DFT results

When CsLuO2 (space group R3m) is calculated with r2SCANh, the V/N is 17.7 Å³/atom.